Simulation summary

V(OH)3 (P-1) by r2SCAN+U => number of electrons in occupied 3d states per V atom 3.1, occupied V 3d band centre relative to the VBM -2.26 eV, number of electrons in occupied 2p states per O atom 5.0, occupied O 2p band centre relative to the VBM -4.90 eV, number of electrons in occupied 1s states per H atom 0.3, occupied H 1s band centre relative to the VBM -7.48 eV
La₂MgPtO₆ (R3̄) by DFT (r2SCAN) => number of electrons in occupied 2p states per O atom 4.9, occupied O 2p band centre relative to the VBM -3.02 eV
Ba₂Pt₈As (Amm2) by DFT (r2SCAN) => number of electrons in occupied 4p states per As atom 3.6, DOS-weighted average of E − E_F over occupied As 4p states -4.98 eV
Gd2Ti2O7 (Fd-3m) by DFT (r2SCAN) => number of electrons in occupied 5d states per Gd atom 1.1, occupied Gd 5d band centre relative to the VBM -3.00 eV, number of electrons in occupied 4f states per Gd atom 7.1, occupied Gd 4f band centre relative to the VBM -2.53 eV, number of electrons in occupied 3d states per Ti atom 1.9, occupied Ti 3d band centre relative to the VBM -3.18 eV
cesium manganese triiodide (P6₃/mmc) by r2SCAN+U+rVV10 => number of electrons in occupied 5p states per Cs atom 6.0, occupied Cs 5p band centre relative to the VBM -7.70 eV, number of electrons in occupied 3d states per Mn atom 5.3, occupied Mn 3d band centre relative to the VBM -3.75 eV, number of electrons in occupied 5p states per I atom 5.6, occupied I 5p band centre relative to the VBM -1.59 eV
Y₅Mn₂C₇ (Cmmm) by DFT (r2SCAN) => number of electrons in occupied 4d states per Y atom 2.0, DOS-weighted average of E − E_F over occupied Y 4d states -3.10 eV, number of electrons in occupied 3d states per Mn atom 5.5, DOS-weighted average of E − E_F over occupied Mn 3d states -2.65 eV, number of electrons in occupied 2p states per C atom 3.3, DOS-weighted average of E − E_F over occupied C 2p states -3.34 eV
TiNb₂Se₆ (C2/m) by r2SCAN+rVV10 => number of electrons in occupied 3d states per Ti atom 2.7, DOS-weighted average of E − E_F over occupied Ti 3d states -2.95 eV, number of electrons in occupied 4d states per Nb atom 4.1, number of electrons in occupied 4p states per Se atom 4.4, DOS-weighted average of E − E_F over occupied Se 4p states -3.34 eV
RbV₃O₈ (P2₁/m) by DFT (r2SCAN) => number of electrons in occupied 4p states per Rb atom 6.0, occupied Rb 4p band centre relative to the VBM -8.01 eV, number of electrons in occupied 3d states per V atom 2.9, occupied V 3d band centre relative to the VBM -3.14 eV, number of electrons in occupied 2p states per O atom 4.7, occupied O 2p band centre relative to the VBM -2.22 eV
AgIr2F11 (I4/mcm) by DFT (r2SCAN) => number of electrons in occupied 4d states per Ag atom 9.9, occupied Ag 4d band centre relative to the VBM -0.88 eV, number of electrons in occupied 5d states per Ir atom 6.1, occupied Ir 5d band centre relative to the VBM -4.64 eV, number of electrons in occupied 2p states per F atom 5.5, occupied F 2p band centre relative to the VBM -4.39 eV
AgAu₇In₂Bi₂ (C2/m) by DFT (r2SCAN) => number of electrons in occupied 4d states per Ag atom 9.9, DOS-weighted average of E − E_F over occupied Ag 4d states -4.53 eV, number of electrons in occupied 5d states per Au atom 9.7, DOS-weighted average of E − E_F over occupied Au 5d states -4.59 eV, number of electrons in occupied 5s states per In atom 1.4, DOS-weighted average of E − E_F over occupied In 5s states -5.49 eV
Ti₂Ge (P4/nmm) by DFT (r2SCAN) => number of electrons in occupied 3d states per Ti atom 2.9, DOS-weighted average of E − E_F over occupied Ti 3d states -1.58 eV, number of electrons in occupied 4s states per Ge atom 1.4, DOS-weighted average of E − E_F over occupied Ge 4s states -9.10 eV, number of electrons in occupied 4p states per Ge atom 3.3, DOS-weighted average of E − E_F over occupied Ge 4p states -2.98 eV
TlCaGaO4 (Cmcm) by DFT (r2SCAN) => number of electrons in occupied 4p states per Ga atom 0.8, occupied Ga 4p band centre relative to the VBM -2.89 eV, number of electrons in occupied 2p states per O atom 5.0, occupied O 2p band centre relative to the VBM -1.71 eV
MgRhAu (Cm) by DFT (r2SCAN) => number of electrons in occupied 4d states per Rh atom 8.7, DOS-weighted average of E − E_F over occupied Rh 4d states -1.69 eV, number of electrons in occupied 5d states per Au atom 9.7, DOS-weighted average of E − E_F over occupied Au 5d states -4.77 eV
CsCl-type YTl by DFT (r2SCAN) => number of electrons in occupied 4d states per Y atom 2.0, DOS-weighted average of E − E_F over occupied Y 4d states -2.07 eV, number of electrons in occupied 6s states per Tl atom 1.3, DOS-weighted average of E − E_F over occupied Tl 6s states -7.08 eV, number of electrons in occupied 6p states per Tl atom 2.2, DOS-weighted average of E − E_F over occupied Tl 6p states -2.09 eV
K₃NpCl₇ (Cm) by r2SCAN+U => number of electrons in occupied 3p states per K atom 6.0, occupied K 3p band centre relative to the VBM -11.49 eV, number of electrons in occupied 6d states per Np atom 2.1, number of electrons in occupied 5f states per Np atom 3.7, occupied Np 5f band centre relative to the VBM -0.96 eV, number of electrons in occupied 3p states per Cl atom 5.5
ZrGeTe₄ (Cmc2₁) by r2SCAN+rVV10 => number of electrons in occupied 4d states per Zr atom 3.0, occupied Zr 4d band centre relative to the VBM -2.49 eV, number of electrons in occupied 4s states per Ge atom 1.6, occupied Ge 4s band centre relative to the VBM -8.25 eV, number of electrons in occupied 4p states per Ge atom 2.4, number of electrons in occupied 5s states per Te atom 1.8
La₆Sb₃As₂Te (C2/m) by r2SCAN+rVV10 => number of electrons in occupied 5d states per La atom 2.0, number of electrons in occupied 4f states per La atom 0.2, DOS-weighted average of E − E_F over occupied La 4f states -1.84 eV, number of electrons in occupied 5s states per Sb atom 1.5, DOS-weighted average of E − E_F over occupied Sb 5s states -8.90 eV, number of electrons in occupied 5p states per Sb atom 3.7
Ta₂Rh₉Zn (P4/mmm) by DFT (r2SCAN) => number of electrons in occupied 5d states per Ta atom 3.7, DOS-weighted average of E − E_F over occupied Ta 5d states -3.28 eV, number of electrons in occupied 4d states per Rh atom 8.2, DOS-weighted average of E − E_F over occupied Rh 4d states -2.85 eV, number of electrons in occupied 3d states per Zn atom 10, DOS-weighted average of E − E_F over occupied Zn 3d states -7.00 eV
PdRhTe₄ (P2/m) by r2SCAN+rVV10 => number of electrons in occupied 5p states per Te atom 4.1, DOS-weighted average of E − E_F over occupied Te 5p states -3.30 eV
Lu(IO₃)₃ (P2₁/c) by DFT (r2SCAN) => number of electrons in occupied 2p states per O atom 4.9, occupied O 2p band centre relative to the VBM -2.16 eV
V₄MoRh₅ (P4/mmm) by DFT (r2SCAN) => number of electrons in occupied 3d states per V atom 3.8, DOS-weighted average of E − E_F over occupied V 3d states -2.06 eV, number of electrons in occupied 4d states per Mo atom 5.2, DOS-weighted average of E − E_F over occupied Mo 4d states -2.79 eV, number of electrons in occupied 4d states per Rh atom 8.2, DOS-weighted average of E − E_F over occupied Rh 4d states -3.25 eV
Rb₃Mn₂GeBr₉ (P3̄m1) by r2SCAN+U+rVV10 => number of electrons in occupied 4p states per Ge atom 1.6, number of electrons in occupied 4p states per Br atom 5.6, occupied Br 4p band centre relative to the VBM -2.19 eV
La₂IrGe₂ (C2/m) by DFT (r2SCAN) => number of electrons in occupied 4s states per Ge atom 1.4, DOS-weighted average of E − E_F over occupied Ge 4s states -8.50 eV, number of electrons in occupied 4p states per Ge atom 2.9, DOS-weighted average of E − E_F over occupied Ge 4p states -2.48 eV
RbHC₄O₄Cl₆ (C2/c) by r2SCAN+rVV10 => number of electrons in occupied 2p states per O atom 4.7, occupied O 2p band centre relative to the VBM -3.03 eV, number of electrons in occupied 3p states per Cl atom 5.0, occupied Cl 3p band centre relative to the VBM -2.16 eV